{"compound": "Cs3ReO5", "space_group": "Cmcm", "method": "HSE06", "theoretical band gap [eV]": 4.13}
{"compound": "NaLiO", "space_group": "P213", "method": "HSE06", "theoretical band gap [eV]": 4.22}